Simulation summary

gas-phase dissociative ionization e⁻ + MoCpMe → MoCp + CH3⁺ + 2 e⁻ / PBE0-D3(BJ)//ωB97X-D3(BJ) (remark: not checked against measurements) / thermodynamic threshold energy at 0 K: 12.97 eV
abstraction reaction RhCl(PF3)2 + SiCl3 → Rh(PF3)2 + SiCl4 in the gas phase / ωB97X-D3(BJ) / length of the reacting Rh–Cl bond in the first reactant: 2.26 angstrom / first-reactant Mayer bond order for the Rh–Cl bond that undergoes reaction: 0.86 / Hirshfeld stockholder charge of the first reactant's rhodium atom: 0.13 e
surface dissociation step HCO* + * → CH* + O* on Co/Si-terminated CoSi2(110) / rev-vdW-DF2 (remark: this method missed its lab check) / activation energy (E_a) relative to the adsorbed reactant state: 0.43 eV
reactant complex of the gas-phase reaction Al(CH3CH(CH3)O)(CH3)2 + Si(OOH)(OSiH3)3 → Al(OOSi(OSiH3)3)(CH3CH(CH3)O)(CH3) + CH4, singlet; second reactant: a molecular model of a hydroperoxide; surface modeled: silica / PBE0-D3(BJ)//ωB97X-D3(BJ) (remark: not checked against measurements) / enthalpy change from the free reactants at 298 K: -97.9 kJ mol⁻¹
amorphous-phase Al2O3, θ(F) = 7.2 nm⁻², reaction Al(Me2amd)3* → Al vacancy + Al(Me2amd)3(g) (Me2amd = N,N'-dimethylacetamidinate) at a top Al atom (originally bonded to 2 O and 2 F), 1.11 nm² cell / RPBE//r2SCAN+rVV10 (remark: not checked against measurements; crowded by its periodic images; one patch of a glass that a learned potential made; the surface is metastable, as it has a lower form) / E_des(etch product): -0.20 eV
amorphous SiBCN (hydrogen content 8 at.%, cell composition Si28B24N54C8H10), reaction Si-C + H2O → Si-OH + H-C of one molecule with one Si-C bond, at one 1.9 Å bond picked as typical, with the attacked Si bonded to 2 N and 2 C, and the leaving C to 2 B and 2 Si at angles of 95°, 115° and 130° to the bond, in the product / r2SCAN+rVV10 (remark: the glass is a bond-switching model; other bonds change too; the attacked bond doesn't fully break) / net charge on the attacked Si by Bader partitioning: 2.94 e / partial charge (Bader) on the leaving C: -1.94 e / partial charge (Bader) on the molecule's O: -1.52 e / q_Bader(transferred H): -0.12 e
AlN (wurtzite), B content 8.33% of cation sites, (0001) film at -1% biaxial strain, one quasi-random Al44B4N48 cell, single domain / r2SCAN+rVV10 (remark: not checked against measurements) / e33: 1.16 C/m² / e31: -0.60 C/m² / e15: -0.32 C/m² / e31,f piezoelectric coefficient of a substrate-clamped film: -0.91 C/m²
third transition state in the aqueous cleavage of the Si-N bond of Si(NH2)2F-NHSiH3 (a cluster model of silicon nitride) by F⁻, 2 further explicit waters, etchant at 1 mol/L, associative path; at this point: Si-F forms / ωB97M-V/SMD//B3LYP-D4 / Si-N Wiberg bond order (bond to the leaving group): 0.67 / IAO atomic charge at the Si centre: 1.80 e / IAO-derived partial atomic charge on the N being displaced: -1.20 e / Wiberg bond index of the forming Si–F bond: 0.17
Ba-doped SrTiO3 perovskite (3 Ba replacing Sr per 8 f.u.), one quasi-random cell, stress-free, space group Cm, pseudocubic axes a ≤ b ≤ c, single domain at 0 K and fixed strain / DFT (PBEsol) (remark: the same calculation in r2SCAN+rVV10 missed its lab check; functionals disagree over twofold along one direction; the cell is polar, so this may be a frozen ferroelectric's response; omits the quantum motion that keeps real SrTiO3 non-polar) / lowest principal static dielectric constant: 78.2 / middle principal value of the diagonalised static permittivity tensor: 164 / ε_static (largest eigenvalue): 181
amorphous oxide with a metal composition of In:Ga:Zn = 2:1:2, In atom (bonded to 5 O; 2.77 Å from the defect) at interstitial H (charge +1; as a hydroxyl; nearest metals Zn at 2.5 Å, Zn at 2.6 Å, In at 2.8 Å, Zn at 2.9 Å and Zn at 3.0 Å) / HSE06 on r2SCAN geometries (remark: such values missed their lab check, which had only other elements; a learned potential made the glass) / C_Q (e²qQ/h) of ¹¹⁵In: -234 MHz
amorphous oxide with a metal composition of In:Ga:Zn = 1:2:1, O atom (bonded to 2 In, 1 Ga and 1 Zn; 2.99 Å from the defect) at an O vacancy holding two H (charge +2; as one H on metal and a hydroxyl; the missing O was bonded to 2 In, 1 Ga and 1 Zn; nearest metals Zn at 2.0 Å, Ga at 2.1 Å, In at 2.5 Å, In at 2.9 Å and Ga at 3.2 Å) / LAK on r2SCAN geometries (remark: such values missed their lab check; a learned potential made the glass) / ¹⁷O QCC (C_Q): 2.05 MHz
L12 Zn3Nb, (111) top surface, current in that plane and perpendicular to [10-1], single crystal with fully diffuse surfaces / r2SCAN + a Boltzmann size-effect model (remark: not checked against measurements; its bulk resistivity comes from a calculation that missed its lab check) / thin-film resistivity at 295 K and 5 nm thickness: 21.8 μΩ·cm / thin-film resistivity at 295 K and 10 nm thickness: 17.2 μΩ·cm / thin-film resistivity at 295 K and 20 nm thickness: 14.5 μΩ·cm
NiO(100) from a bare start, with 0.7 O per nm² substituted, each by 2 Cl, removal of one surface atom as NiCl2(g), 1.38 nm² cell / RPBE//r2SCAN+rVV10 (remark: not checked against measurements; an upper bound) / lowest removal energy found among the sites, with any ligands supplied by the surface: 1.85 eV
SiCl4* → SiCl3* + Cl* on O-precovered, Si-terminated tetragonal MoSi2(112) (12.1 O/nm²), 1.24 nm² cell / rev-vdW-DF2 (remark: this method missed its lab check on clean surfaces' barriers; the layer has a lower arrangement that the search missed; the surface itself rearranges; may include a further rebuilding of the surface) / apparent activation barrier, referenced to the gas-phase reactant: 0.85 eV / change in apparent activation energy relative to the clean surface, both measured from the gas phase: 0.44 eV
T-phase (P42/nmc) ZrO2 (001) film with 6 layers of metal ions and vacuum on both sides, indexed on a 3.6 × 3.6 × 5.2 Å cell, with 2 HCl taken up on each face per 26 Å² cell / r2SCAN+rVV10 (remark: not checked against measurements) / layer-averaged bond length for cation layer 1 (layer 1 outermost, both faces averaged): 2.183 angstrom / layer-averaged bond length for cation layer 2 (layer 1 outermost, both faces averaged): 2.156 angstrom / layer-averaged bond length for cation layer 3 (layer 1 outermost, both faces averaged): 2.157 angstrom
a free-standing (100) film of 8 cation layers cut from anatase (I41/amd) TiO2, 2×1 cell, with 4 HCl taken up on each face per 72 Å² cell / LDA on r2SCAN+rVV10 geometries (remark: not checked against measurements; sensitive to the arrangement of H) / magnitude of the vacuum potential step across the slab: 0.01 eV
bare (0001) face of ruthenium, reaction AlCl3 → AlCl2* + Cl* at a full inhibitor layer of aniline (bound by aniline → C6H6N* + ½ H2; 1.9 per nm²), less one molecule per cell,, 1.57 nm² cell / r2SCAN+rVV10 / interatomic distance between the reacting aluminum and chlorine atoms at the transition state: 2.47 angstrom / interatomic distance between the reacting aluminum and ruthenium atoms at the transition state: 4.10 angstrom / interatomic distance between the reacting chlorine and ruthenium atoms at the transition state: 3.35 angstrom
Si2CN4 in Aea2, Ge-on-Si substitution / r2SCAN with HSE06 band edges (remark: a further charge may be stable) / only stable charge state: 0.00 e
HfAl in Cmcm, antisite disorder, long-range order parameter 0.75, where 1 is ordered and 0 random / DFT (PBEsol) (remark: a cell changed shape, which a film might not allow) / typical Al–Al NN distance: 2.65 angstrom / typical separation of Al from its nearest Hf neighbour: 2.84 angstrom / typical Hf–Hf NN distance: 3.00 angstrom
Al substituting for Hf at the 180° domain wall on (100) in ferroelectric orthorhombic (Pca2_1) Hf0.5Zr0.5O2, with the tetragonal pattern kept and the polar layers in register, cations ordered in planes that alternate along c, charge -1, defect at (0, 0, 0) of the non-polar parent's cell, one defect per 51 Å² of wall / PBEsol on r2SCAN+rVV10 geometries (remark: not checked against measurements; the two domains differ here, though by symmetry they shouldn't; the fixed cell favours places midway through a step; uncorrected for its images' field, which can attract the wall) / defect-to-DW binding energy (positive means attraction): -0.032 eV
process AsHBr(g) + e⁻ → AsH(g) + Br⁺(g) + 2e⁻ / B2GP-PLYP-D3(BJ)//ωB97X-D3(BJ) (remark: not checked against measurements) / thermodynamic threshold energy at 0 K: 14.24 eV
reaction Mo(CH2CHCH2)Cp(CO)2* → MoCp(CO)2* + CH2CHCH2* on Mo(321) / RPBE//rev-vdW-DF2 (remark: this method puts whole depositions too far uphill) / reaction energy with each species adsorbed separately: -1.69 eV
gaseous Rh(EtCp), name: (ethylcyclopentadienyl)rhodium / r2SCAN-D4//ωB97X-D3(BJ) (remark: the singlet is spin-contaminated, so the true gap is probably about twice this) / singlet–triplet electronic energy gap (E_S − E_T): 0.23 eV
amorphous SiO2 surface with an OH density of 4.1 nm⁻², reaction O-H* + Ru(tmm)(CO)3 → O-Ru(CO)3(tmm·H)* (Ru(tmm)(CO)3 = tricarbonyl(trimethylenemethane)ruthenium) at a full inhibitor layer of 2,2,6,6-tetramethyl-3,5-heptanedione (enol) (bound by Hthd + OH* → C11H19O2* + H2O; 1.4 per nm²), 1.45 nm² cell, gas at 10 Pa / transition-state theory on HSE06-D3(BJ)//r2SCAN+rVV10 (remark: not checked against measurements; an unconfirmed saddle; one patch of a glass that a learned potential made; the product can fall back, so it assumes a further step that takes 1 s; the reference layer relaxed to a lower form; the slab has a lower form; with estimated vibrations) / log10 of the net rate per site in s⁻¹ at 150 °C, ignoring competing reactions: -23.2 / log10 of the net rate per site in s⁻¹ at 250 °C, ignoring competing reactions: -21.5 / log10 of the net rate per site in s⁻¹ at 350 °C, ignoring competing reactions: -20.3
amorphous gallium-zinc oxide (5:1 Ga:Zn), O atom (neighbours Ga at 1.81 Å (which has 4 O), Ga at 1.86 Å (5 O), Ga at 2.29 Å (4 O); 2.44 Å from the defect) at interstitial H (charge -1; as H on metal; nearest metals Zn at 1.7 Å, Ga at 1.7 Å, Zn at 3.1 Å, Ga at 3.2 Å and Zn at 3.2 Å) / HSE06 on r2SCAN geometries (remark: such values missed their lab check; a learned potential made the glass; usually not the lowest form at this charge; includes a lasting rearrangement of the glass) / ¹⁷O QCC (C_Q): 5.37 MHz / electric-field-gradient (EFG) asymmetry η: 0.76
HfSiO4 in the amorphous state, reaction Si-O + H2 → Si-H + H-O of one molecule with one Si-O bond, at one 1.62 Å bond picked for a low transition state, with the attacked Si bonded to 4 O, and the leaving O to 1 Si and 2 Hf at angles of 98° and 155° to the bond / rev-vdW-DF2 on r2SCAN+rVV10 geometries (remark: not checked against measurements; a learned potential made the glass; the search is unsure in glasses with a metal) / relative energy ΔE of the reactant complex (free gas + empty glass = 0): 0.26 eV
4H-SiC, C interstitial, 4H polytype, charge 0, spin 1, about Cs symmetry, nucleus: C with 4 Si at 1.85 to 1.91 Å, 3.75 Å from the atom with the most spin, mean of 4 alike / hybrid DFT (HSE06) / ¹³C hyperfine tensor eigenvalue with the smallest absolute value: 15.7 MHz / ¹³C hyperfine principal value A_2 (intermediate in magnitude): 15.7 MHz / A(¹³C) principal value (largest in magnitude): 20.4 MHz / core contribution to A_iso(¹³C): -0.92 MHz
hexagonal Laves phase Ru2Sc / r2SCAN + Boltzmann transport (remark: this method missed its lab check; the mean free path is too short for Boltzmann transport to be reliable) / electron mean free path λ along a at 295 K, from the ρλ product and the phonon-limited resistivity: 1.83 nm / λ_c at 295 K, electron mean free path from (ρλ)_c/ρ_ph,c: 1.47 nm / a-axis electron mean free path at 295 K (current-weighted average): 2.26 nm / current-weighted electron MFP along c at 295 K: 1.68 nm
cubic diamond (C), single vacancy complexed with H at an interstitial site, in its lowest form at each charge / DFT (r2SCAN) / P_min (q = 0), lowest principal value of the elastic dipole tensor P_ij (P > 0 for expansion): 1.8 eV / intermediate principal elastic dipole component, charge 0 (sign convention: positive = expansive): 7.6 eV / largest principal value of the elastic dipole tensor in charge state 0 (positive for lattice expansion): 11.3 eV
reaction Pt(MeCp)(CH3)3(g) + SiH3CH3(g) → PtSi(s) + cyclo[C(CH2)CHCHCHCH](g) + 2 C2H4(g) + 4 H2(g) / r2SCAN+rVV10//rev-vdW-DF2 (remark: this method missed its lab check, putting depositions too far uphill) / electronic energy of reaction: 1.47 eV / Gibbs free energy of reaction at 200 °C and 1 bar partial pressure of each gas: -2.06 eV / Gibbs free energy of reaction at 300 °C and 1 bar partial pressure of each gas: -2.66 eV / Gibbs free energy of reaction at 400 °C and 1 bar partial pressure of each gas: -3.27 eV
copper adatom on the (331) face of fcc copper, ideal cut / r2SCAN + transition-state theory with r2SCAN vibrations (remark: this method missed its lab check) / log10[D_d (cm²/s)] across [-110] at T = 300 °C: -8.0 / log₁₀(δD_s,⊥ / cm³ s⁻¹) at 100 °C, perpendicular to [-110]: -24.1 / log₁₀(δD_s,⊥ / cm³ s⁻¹) at 300 °C, perpendicular to [-110]: -18.7 / log₁₀(δD_s,⊥ / cm³ s⁻¹) at 400 °C, perpendicular to [-110]: -17.2
4 ML WSe2 with layer sequence (AbA)(BcB)(CaC)(AbA), sites lettered from the bottom, anions in capitals / DFT (LDA) (remark: not checked against measurements) / vertical distance between the adjacent surface atomic planes of layers 1 and 2, counted from the bottom: 3.079 angstrom / vertical distance between the adjacent surface atomic planes of layers 2 and 3, counted from the bottom: 3.086 angstrom / vertical distance between the adjacent surface atomic planes of layers 3 and 4, counted from the bottom: 3.080 angstrom